At the r2SCAN level, TaRh$_{3}$Al$_{2}$ (space group P4/mmm) shows a volume of 14 Å³/atom.
According to r²SCAN+rVV10, Ag$_{2}$BeSiSe$_{4}$ (space group I$\bar{4}$) has a volume of 22 Å³/atom.
At the r2SCAN level, LiMg$_{2}$ZnInO$_{5}$ (space group Cm) shows an energy of formation of -2.3 eV/atom.
At the r2SCAN level, TiNb15Co16Ge12Si4 (space group I-43m) shows a bulk modulus of 196 GPa.
According to r²SCAN+D4, La$_{4}$SeSI$_{4}$ (space group R$\bar{3}$m) has a calculated band gap of 0.0 eV.
At the RPBE level, the (11$\bar{2}$1) face of Mo$_{3}$Fe$_{3}$SiP$_{2}$ (space group P$\bar{6}$2m) shows an adsorption energy of whole N2 in RPBE of -0.49 eV.
According to HSE06, TlScSiSeS$_{3}$ (space group P2$_{1}$2$_{1}$2$_{1}$) has a calculated least direct gap of 2.95 eV and a calculated band gap with spin-orbit coupling of 2.63 eV.
According to r2SCAN, BaIr$_{8}$Ga$_{6}$Bi$_{2}$ (space group P4/mmm) has a mean surface energy of the equilibrium shape of 0.39 J/m², a share of the equilibrium shape on its main form of face of 79 %, a flatness of the equilibrium shape of 7.5, an elongation of the equilibrium shape of 1, a sphericity of the equilibrium shape of 0.52 and a formation energy of a 5 nm particle of -0.302 eV per atom.
At the r2SCAN level, the (02-21) surface of NiCo3Sn6Te6 (space group R-3) shows a surface energy of 0.6 J/m2.
At the r²SCAN+rVV10 level, Pd$_{19}$Ga$_{2}$Te$_{30}$Br$_{6}$ (space group P$\bar{1}$) shows an energy of formation of -0.4 eV/atom.
According to r2SCAN, the (11-20) surface of ZnHfN2 (space group P3m1) has an adsorption energy of C by r2SCAN of 2.78 eV.
At the r2SCAN level, TmMg$_{2}$ (space group I4/mmm) shows a volume of 25 Å³/atom.